Simulation summary

Compound, experimental value, Functional, Incompressibility [GPa]
gray antimony (Sb), "bulk modulus = 38.7 GPa (trigonal, single crystal, 298 K, Reuss value from single-crystal elastic constants)", PET-OMAD-S (machine-learned potential), 38